Relaxed structures from a DFT study of Cr on Si's site at the 90° Shockley partial in Si (Fd-3m)

They can include metastable forms and reference structures, such as a clean host or a free molecule. Learned potentials proposed many of the starting structures, and made any amorphous part.

The defect in the dipole's cell (CrSi575, charge +2, net moment 4 μB), relaxed in r2SCAN:
576
Lattice="18.8433 -18.9121 -0.0004 21.0148 18.9121 -0.0003 0 0 15.3992" pbc="T T T"
Si 16.45 -12.983 0.042
Si 23.079 -12.99 0.048
Si 18.668 -12.2 0.039
Si 25.254 -12.154 0.042
Si 11.933 -9.834 0.029
Si 18.637 -9.836 -0.001
Si 9.704 -5.786 0.046
Si 31.778 -2.875 0.049
Si 30.758 3.424 0.042
Si 30.733 5.826 0.034
Si 32.959 6.684 0.04
Si 26.26 9.05 0.004
Si 21.788 9.846 -0.002
Si 28.495 9.859 0.031
Si 15.158 12.173 0.027
Si 21.753 12.209 0.035
Si 17.336 12.998 0.032
Si 23.969 12.994 0.046
Si 21.001 -16.152 0.098
Si 16.55 -15.345 0.08
Si 7.474 -6.654 0.05
Si 9.694 -3.372 0.068
Si 5.065 -2.751 0.106
Si 35.349 2.767 0.086
Si 8.644 2.893 0.131
Si 4.339 3.567 0.102
Si 17.232 15.352 0.076
Si 23.866 15.356 0.087
Si 19.411 16.161 0.089
Si 31.363 -0.577 0.175
Si 37.927 -0.393 0.173
Si 2.472 0.401 0.185
Si 35.663 0.408 0.213
Si 4.73 -0.396 0.257
Si 9.086 0.616 0.534
Si 11.358 0.625 1.425
Si 15.75 -0.395 1.694
Si 24.726 0.383 1.704
Si 13.149 -3.472 1.825
Si 19.905 -3.539 1.834
Si 15.45 -2.741 1.822
Si 22.143 -2.738 1.828
Si 22.445 -0.39 1.757
Si 18.014 0.393 1.758
Si 18.293 2.744 1.819
Si 24.999 2.732 1.831
Si 11.774 2.907 1.784
Si 20.53 3.545 1.832
Si 27.303 3.454 1.841
Si 13.989 3.595 1.803
Si 14.051 5.935 1.845
Si 15.289 -9.835 1.927
Si 21.948 -9.838 1.923
Si 28.514 -9.798 1.871
Si 17.521 -9.054 1.918
Si 24.146 -9.027 1.916
Si 30.716 -6.777 1.862
Si 17.557 -6.689 1.878
Si 24.176 -6.677 1.882
Si 32.892 -5.963 1.946
Si 13.083 -5.852 1.879
Si 19.79 -5.901 1.872
Si 26.384 -5.893 1.867
Si 26.484 -3.546 1.852
Si 28.65 -2.688 1.875
Cr 29.554 -0.351 1.904
Si 27.35 5.843 1.886
Si 20.637 5.907 1.871
Si 16.258 6.702 1.865
Si 22.87 6.695 1.881
Si 9.682 6.798 1.863
Si 16.278 9.049 1.904
Si 22.902 9.06 1.919
Si 11.896 9.817 1.865
Si 25.133 9.842 1.93
Si 18.476 9.852 1.914
Si 17.685 -16.14 2.012
Si 19.888 -15.35 2.014
Si 13.081 -13.01 1.973
Si 19.781 -12.991 1.97
Si 15.311 -12.209 1.962
Si 21.982 -12.196 1.966
Si 10.813 -9.021 1.955
Si 10.826 -6.617 1.959
Si 6.318 -5.888 1.98
Si 32.818 -3.625 2.002
Si 6.242 -3.516 2.018
Si 34.963 -2.77 2.003
Si 8.464 -2.65 2.029
Si 31.935 2.685 2.004
Si 5.434 2.765 2.038
Si 34.173 3.527 2.002
Si 7.566 3.657 2.043
Si 7.503 5.989 1.973
Si 29.598 6.634 1.951
Si 29.609 9.038 1.956
Si 18.436 12.209 1.953
Si 25.108 12.215 1.965
Si 20.637 12.999 1.964
Si 20.525 15.358 2.005
Si 22.727 16.149 2.018
Si 1.397 -0.403 2.101
Si 34.524 -0.438 2.113
Si 39.001 0.41 2.089
Si 32.192 0.319 2.223
Si 5.8 0.418 2.206
Si 8.081 -0.315 2.393
Si 12.376 -0.306 3.419
Si 27.869 0.27 3.542
Si 14.671 0.405 3.594
Si 29.614 -3.748 3.741
Si 12.025 -2.647 3.742
Si 19.096 -0.399 3.688
Si 25.635 -0.409 3.687
Si 21.357 0.404 3.692
Si 15 2.749 3.721
Si 17.223 3.536 3.745
Si 10.773 3.756 3.734
Si 18.63 -9.843 3.848
Si 25.22 -9.828 3.845
Si 20.845 -9.054 3.842
Si 27.417 -9.053 3.799
Si 14.163 -9.047 3.848
Si 14.195 -6.665 3.809
Si 20.875 -6.694 3.804
Si 27.417 -6.735 3.789
Si 29.631 -6.052 3.784
Si 16.449 -5.901 3.798
Si 23.087 -5.896 3.799
Si 16.553 -3.537 3.754
Si 23.183 -3.542 3.766
Si 18.816 -2.752 3.754
Si 25.394 -2.755 3.752
Si 28.366 2.619 3.784
Si 21.621 2.757 3.755
Si 23.884 3.539 3.756
Si 17.326 5.895 3.786
Si 23.979 5.904 3.801
Si 10.776 6.061 3.777
Si 12.996 6.742 3.772
Si 19.541 6.695 3.798
Si 26.233 6.668 3.812
Si 12.994 9.064 3.792
Si 19.572 9.057 3.835
Si 15.192 9.842 3.827
Si 21.788 9.846 3.846
Si 20.999 -16.154 3.947
Si 16.543 -15.353 3.928
Si 16.444 -12.99 3.892
Si 23.076 -12.995 3.897
Si 18.662 -12.206 3.888
Si 25.251 -12.162 3.891
Si 11.924 -9.847 3.879
Si 7.475 -6.655 3.9
Si 9.705 -5.787 3.896
Si 9.695 -3.372 3.918
Si 35.339 2.759 3.935
Si 30.695 3.38 3.905
Si 30.705 5.798 3.889
Si 32.938 6.665 3.893
Si 26.259 9.051 3.85
Si 28.494 9.859 3.88
Si 15.152 12.181 3.866
Si 21.753 12.209 3.884
Si 17.332 13.003 3.879
Si 23.97 12.993 3.894
Si 17.222 15.359 3.928
Si 23.866 15.355 3.935
Si 19.405 16.161 3.931
Si 31.742 -2.886 3.952
Si 5.065 -2.751 3.955
Si 37.89 -0.398 3.994
Si 2.471 0.399 4.031
Si 35.604 0.393 4.033
Si 8.646 2.893 3.981
Si 4.337 3.563 3.951
Si 4.73 -0.397 4.105
Si 31.182 -0.623 4.263
Si 9.09 0.615 4.384
Si 11.362 0.625 5.276
Si 28.951 -0.621 5.353
Si 15.75 -0.395 5.544
Si 22.377 -0.385 5.646
Si 18.014 0.393 5.609
Si 24.614 0.414 5.619
Si 11.776 2.908 5.634
Si 28.516 -9.801 5.722
Si 30.729 -6.788 5.716
Si 17.553 -6.691 5.729
Si 24.153 -6.701 5.729
Si 13.083 -5.853 5.729
Si 19.785 -5.903 5.724
Si 26.357 -5.934 5.708
Si 26.414 -3.598 5.678
Si 13.149 -3.472 5.675
Si 19.893 -3.542 5.69
Si 28.628 -2.917 5.661
Si 15.45 -2.741 5.673
Si 22.125 -2.739 5.688
Si 18.292 2.743 5.669
Si 24.964 2.755 5.695
Si 20.528 3.545 5.682
Si 27.263 3.491 5.703
Si 13.992 3.595 5.653
Si 14.052 5.935 5.694
Si 20.636 5.907 5.72
Si 27.334 5.869 5.745
Si 16.259 6.702 5.713
Si 22.869 6.695 5.729
Si 9.684 6.795 5.714
Si 16.278 9.05 5.748
Si 11.9 9.808 5.718
Si 13.081 -13.013 5.821
Si 19.775 -12.996 5.819
Si 15.309 -12.209 5.811
Si 21.976 -12.205 5.815
Si 15.287 -9.837 5.777
Si 21.938 -9.849 5.772
Si 17.519 -9.056 5.768
Si 10.811 -9.022 5.806
Si 24.135 -9.045 5.764
Si 10.825 -6.618 5.809
Si 32.907 -5.976 5.8
Si 6.318 -5.888 5.829
Si 34.165 3.526 5.849
Si 7.503 5.988 5.822
Si 29.591 6.634 5.806
Si 29.608 9.038 5.806
Si 22.901 9.06 5.767
Si 25.132 9.843 5.779
Si 18.477 9.851 5.762
Si 18.435 12.209 5.799
Si 25.107 12.215 5.814
Si 20.636 12.999 5.811
Si 17.681 -16.144 5.859
Si 19.884 -15.355 5.862
Si 32.841 -3.642 5.859
Si 6.243 -3.516 5.867
Si 34.972 -2.756 5.862
Si 8.465 -2.651 5.878
Si 1.384 -0.405 5.938
Si 38.979 0.403 5.918
Si 31.936 2.673 5.85
Si 5.434 2.764 5.886
Si 7.566 3.656 5.892
Si 20.523 15.359 5.851
Si 22.726 16.147 5.864
Si 34.556 -0.415 5.991
Si 32.257 0.323 6.121
Si 5.802 0.417 6.053
Si 8.083 -0.315 6.242
Si 12.38 -0.305 7.272
Si 28.024 0.318 7.349
Si 14.677 0.406 7.449
Si 25.736 -0.399 7.487
Si 27.418 -9.054 7.648
Si 27.418 -6.735 7.634
Si 29.638 -6.058 7.632
Si 16.448 -5.902 7.649
Si 23.093 -5.89 7.648
Si 29.64 -3.756 7.603
Si 16.549 -3.537 7.607
Si 23.197 -3.532 7.614
Si 18.808 -2.752 7.611
Si 25.418 -2.744 7.596
Si 12.026 -2.646 7.593
Si 19.072 -0.398 7.555
Si 21.317 0.411 7.572
Si 28.39 2.661 7.615
Si 15.001 2.751 7.574
Si 21.608 2.762 7.613
Si 17.226 3.535 7.598
Si 23.867 3.554 7.621
Si 10.772 3.754 7.584
Si 17.327 5.894 7.636
Si 10.777 6.059 7.628
Si 12.997 6.738 7.623
Si 19.543 6.693 7.65
Si 12.998 9.058 7.645
Si 16.447 -12.986 7.74
Si 23.076 -12.996 7.746
Si 18.664 -12.203 7.737
Si 25.252 -12.164 7.74
Si 11.926 -9.844 7.728
Si 18.632 -9.84 7.698
Si 25.22 -9.83 7.694
Si 20.847 -9.051 7.692
Si 14.165 -9.046 7.697
Si 7.474 -6.653 7.75
Si 14.195 -6.665 7.659
Si 20.879 -6.69 7.654
Si 9.705 -5.786 7.746
Si 30.714 5.803 7.739
Si 23.971 5.916 7.658
Si 26.223 6.683 7.671
Si 32.944 6.67 7.742
Si 19.572 9.055 7.684
Si 26.255 9.062 7.705
Si 15.197 9.833 7.677
Si 21.789 9.843 7.697
Si 28.493 9.862 7.731
Si 15.164 12.168 7.717
Si 21.753 12.207 7.732
Si 17.339 13.001 7.729
Si 23.97 12.991 7.744
Si 20.999 -16.155 7.793
Si 16.547 -15.348 7.776
Si 9.695 -3.371 7.768
Si 31.767 -2.886 7.798
Si 5.065 -2.752 7.802
Si 35.346 2.763 7.782
Si 8.645 2.892 7.831
Si 30.719 3.389 7.753
Si 4.337 3.562 7.8
Si 17.235 15.356 7.775
Si 23.866 15.354 7.783
Si 19.414 16.16 7.783
Si 4.728 -0.397 7.948
Si 37.918 -0.395 7.852
Si 2.468 0.398 7.87
Si 35.653 0.403 7.891
Si 31.307 -0.607 8.153
Si 9.087 0.615 8.234
Si 11.358 0.625 9.125
Si 29.072 -0.622 9.164
Si 15.751 -0.395 9.405
Si 24.68 0.407 9.438
Si 26.433 -3.588 9.524
Si 13.149 -3.471 9.527
Si 19.901 -3.538 9.539
Si 28.649 -2.902 9.507
Si 15.45 -2.74 9.527
Si 22.136 -2.735 9.535
Si 22.42 -0.385 9.48
Si 18.015 0.394 9.48
Si 18.292 2.745 9.526
Si 24.978 2.753 9.538
Si 11.774 2.908 9.485
Si 20.528 3.546 9.545
Si 27.274 3.493 9.545
Si 13.989 3.597 9.505
Si 14.05 5.938 9.549
Si 15.291 -9.832 9.626
Si 21.942 -9.844 9.622
Si 28.516 -9.802 9.571
Si 17.523 -9.052 9.618
Si 24.14 -9.04 9.613
Si 30.734 -6.791 9.567
Si 17.557 -6.687 9.579
Si 24.162 -6.694 9.577
Si 32.916 -5.987 9.646
Si 13.084 -5.852 9.58
Si 19.789 -5.9 9.574
Si 26.368 -5.926 9.555
Si 20.636 5.908 9.576
Si 27.339 5.87 9.59
Si 16.259 6.7 9.564
Si 22.869 6.695 9.591
Si 9.683 6.795 9.564
Si 16.28 9.045 9.6
Si 22.9 9.061 9.623
Si 11.901 9.807 9.569
Si 18.478 9.849 9.612
Si 25.132 9.841 9.638
Si 18.44 12.206 9.649
Si 17.689 -16.14 9.706
Si 19.89 -15.351 9.71
Si 13.089 -13.007 9.67
Si 19.78 -12.992 9.668
Si 15.316 -12.204 9.66
Si 21.98 -12.201 9.664
Si 10.813 -9.019 9.655
Si 10.826 -6.616 9.659
Si 6.317 -5.887 9.68
Si 32.861 -3.656 9.7
Si 6.24 -3.515 9.717
Si 34.988 -2.758 9.708
Si 8.463 -2.65 9.728
Si 31.959 2.669 9.702
Si 5.432 2.764 9.736
Si 34.179 3.533 9.697
Si 7.564 3.655 9.742
Si 7.503 5.987 9.673
Si 29.596 6.639 9.653
Si 29.609 9.041 9.656
Si 25.106 12.215 9.669
Si 20.64 12.998 9.661
Si 20.531 15.357 9.701
Si 22.731 16.147 9.714
Si 1.404 -0.403 9.789
Si 39.014 0.41 9.766
Si 34.62 -0.409 9.851
Si 5.794 0.416 9.902
Si 32.344 0.326 9.995
Si 8.078 -0.314 10.091
Si 12.372 -0.306 11.121
Si 28.071 0.326 11.143
Si 25.783 -0.394 11.328
Si 14.665 0.406 11.298
Si 25.434 -2.736 11.441
Si 12.023 -2.647 11.442
Si 19.114 -0.399 11.41
Si 21.386 0.401 11.432
Si 14.998 2.75 11.423
Si 17.22 3.538 11.45
Si 10.771 3.757 11.435
Si 18.637 -9.835 11.548
Si 25.223 -9.826 11.544
Si 14.169 -9.041 11.547
Si 20.853 -9.046 11.541
Si 27.42 -9.049 11.497
Si 14.199 -6.661 11.509
Si 20.886 -6.685 11.504
Si 27.424 -6.73 11.483
Si 29.644 -6.051 11.481
Si 16.453 -5.898 11.5
Si 23.101 -5.884 11.496
Si 29.657 -3.748 11.453
Si 16.558 -3.534 11.458
Si 23.212 -3.525 11.461
Si 18.822 -2.749 11.463
Si 28.409 2.663 11.454
Si 21.627 2.756 11.467
Si 23.891 3.534 11.48
Si 17.324 5.897 11.489
Si 23.982 5.901 11.512
Si 10.775 6.062 11.479
Si 12.993 6.747 11.479
Si 19.54 6.696 11.501
Si 26.236 6.661 11.53
Si 12.993 9.07 11.504
Si 19.571 9.057 11.537
Si 15.197 9.829 11.528
Si 21.787 9.848 11.55
Si 20.999 -16.153 11.646
Si 16.561 -15.341 11.625
Si 16.455 -12.98 11.589
Si 23.077 -12.994 11.597
Si 18.671 -12.198 11.587
Si 25.252 -12.161 11.59
Si 11.93 -9.839 11.578
Si 7.473 -6.653 11.6
Si 9.704 -5.786 11.596
Si 9.693 -3.371 11.618
Si 31.794 -2.898 11.634
Si 35.364 2.77 11.629
Si 30.734 3.401 11.592
Si 30.721 5.812 11.585
Si 32.952 6.677 11.59
Si 26.26 9.048 11.56
Si 28.494 9.861 11.581
Si 15.168 12.161 11.567
Si 21.752 12.211 11.585
Si 17.342 12.996 11.579
Si 23.969 12.995 11.597
Si 17.244 15.35 11.622
Si 23.865 15.357 11.637
Si 19.422 16.159 11.632
Si 5.064 -2.751 11.655
Si 37.964 -0.392 11.7
Si 2.468 0.399 11.73
Si 35.724 0.416 11.73
Si 8.644 2.894 11.681
Si 4.337 3.564 11.651
Si 4.727 -0.396 11.805
Si 31.363 -0.615 11.976
Si 9.083 0.616 12.083
Si 29.134 -0.604 12.963
Si 11.355 0.625 12.975
Si 15.748 -0.395 13.245
Si 18.013 0.394 13.313
Si 24.808 0.378 13.338
Si 11.773 2.907 13.335
Si 28.515 -9.793 13.424
Si 30.72 -6.756 13.436
Si 17.564 -6.683 13.429
Si 24.169 -6.688 13.426
Si 13.084 -5.851 13.429
Si 19.798 -5.895 13.425
Si 26.375 -5.916 13.402
Si 26.449 -3.576 13.372
Si 13.149 -3.472 13.375
Si 19.917 -3.534 13.391
Si 28.664 -2.877 13.352
Si 15.449 -2.74 13.373
Si 22.159 -2.733 13.39
Si 22.499 -0.39 13.354
Si 18.292 2.745 13.371
Si 25.01 2.733 13.401
Si 27.311 3.441 13.418
Si 20.53 3.546 13.387
Si 13.988 3.595 13.354
Si 14.05 5.935 13.396
Si 20.636 5.908 13.423
Si 16.257 6.703 13.416
Si 22.87 6.694 13.435
Si 9.683 6.802 13.415
Si 11.894 9.832 13.429
Si 13.1 -12.994 13.518
Si 19.781 -12.991 13.519
Si 15.325 -12.196 13.509
Si 21.981 -12.198 13.515
Si 15.297 -9.825 13.476
Si 21.946 -9.841 13.472
Si 10.814 -9.019 13.504
Si 17.528 -9.047 13.468
Si 24.143 -9.034 13.463
Si 10.826 -6.616 13.508
Si 32.918 -5.994 13.495
Si 6.317 -5.887 13.53
Si 32.864 -3.67 13.543
Si 31.98 2.703 13.538
Si 34.198 3.55 13.542
Si 27.358 5.837 13.453
Si 7.503 5.991 13.523
Si 29.602 6.639 13.502
Si 16.278 9.049 13.455
Si 29.61 9.041 13.504
Si 22.902 9.06 13.47
Si 25.133 9.842 13.484
Si 18.476 9.851 13.465
Si 18.438 12.207 13.503
Si 25.107 12.215 13.517
Si 20.637 13 13.515
Si 17.687 -16.139 13.562
Si 19.889 -15.35 13.564
Si 6.241 -3.515 13.568
Si 34.992 -2.766 13.551
Si 8.463 -2.65 13.579
Si 39.004 0.41 13.639
Si 5.433 2.766 13.587
Si 7.565 3.659 13.593
Si 20.527 15.36 13.556
Si 22.728 16.15 13.569
Si 1.399 -0.401 13.652
Si 34.689 -0.41 13.665
Si 5.797 0.418 13.755
Si 32.455 0.377 13.755
Si 8.078 -0.315 13.942
Si 12.374 -0.306 14.969
Si 28.443 0.202 15.114
Si 14.669 0.405 15.144
Si 19.097 -0.398 15.24
Si 25.976 -0.432 15.239
Si 21.358 0.403 15.247
Si 27.422 -9.034 15.35
Si 27.423 -6.709 15.34
Si 29.626 -5.979 15.349
Si 16.453 -5.898 15.347
Si 23.109 -5.882 15.349
Si 16.555 -3.534 15.303
Si 23.23 -3.525 15.316
Si 18.817 -2.75 15.305
Si 25.463 -2.743 15.308
Si 12.024 -2.647 15.292
Si 28.484 2.611 15.338
Si 14.999 2.749 15.271
Si 21.625 2.756 15.308
Si 17.222 3.537 15.296
Si 23.889 3.538 15.317
Si 10.77 3.756 15.284
Si 17.325 5.896 15.337
Si 10.775 6.061 15.327
Si 12.994 6.742 15.324
Si 19.541 6.695 15.349
Si 12.994 9.063 15.346
Si 25.226 -9.817 15.395
Si 14.171 -9.039 15.397
Si 20.853 -9.046 15.392
Si 14.199 -6.66 15.358
Si 20.891 -6.684 15.355
Si 29.605 -3.651 15.363
Si 23.981 5.903 15.355
Si 26.235 6.665 15.369
Si 19.572 9.057 15.386
Si 15.193 9.837 15.383
